Au on Si's site near the interface of pseudomorphic Si0.75Ge0.25 on Si(001), 2.0 Å into the Si from interface 1, at a site bonded to 4 Si; HSE06 (remark: one site in one model; one charge is only metastable); Franck–Condon (vertical) charge transition level, +2 → +1, above the Si₀.₇₅Ge₀.₂₅ valence band edge: -0.24 eV; structural relaxation energy after vertical charging, q = +2 to q = +1: 0.11 eV; mass-weighted displacement ΔQ between charge states +2 and +1: 2.0 amu^½ Å